Calculated properties

| formula | space group | system | functional | remark | result |
|---|---|---|---|---|---|
| rhombohedral bismuth(11-20) surface | R-3m | 9.2 Å film | PBE | - | mean nearest-neighbor separation 3.058 angstrom; z_max − z_min of the slab's atomic positions 6.702 angstrom; shortest interatomic distance d_min 3.054 angstrom |
| Al3 As3 Ga1 Sb1(010) surface | Cm | 10.2 Å film | LDA | - | electron affinity (EA) 4.68 eV |
| Hf1 O8 Si2 Sn1 | I-4m2 | B_Si center (site 1 of 2), 1 in 6 | PBEsol | - | substitutional energy 3.80 eV |
| As1 Ga1 In1 P1(010) surface | Pmc21 | 14.3 Å film | AM05 | doubtful: it includes the strain energy of another functional's geometry | E_surf 0.53 J/m2 |
| ZrTa4C5 (zirconium tantalum carbide) | R-3m | N_C center (site 2 of 3), 1 in 20 | PBEsol | - | electronic density of states near the Fermi level (within about 0.4 eV) 0.291 states/eV per atom |
| beta-silicon nitride | P63/m | O_N center (site 1 of 2), 1 in 24 | PBE | - | a 7.669 angstrom; c lattice constant 2.942 angstrom; mean dopant-site bond length (CN = 3) 1.821 angstrom; relative variation of the volume per atom 0.694 % |
| Ag-Pb-Sn compound AgPbSn | Fmmm | - | MACE-MPA-0 (machine-learned potential) | - | Voigt–Reuss–Hill shear modulus 10.73 GPa; Young's modulus (Voigt–Reuss–Hill average) 29.95 GPa; νH 0.395; longitudinal acoustic velocity (polycrystalline average) 2.571 km/s; transverse acoustic velocity vT in polycrystalline form 1.070 km/s; θD^el 122.3 K |
| BiSbTe3 | P2/m | sheet, 3 layers | HSE06 | - | electron affinity (EA) 4.33 eV |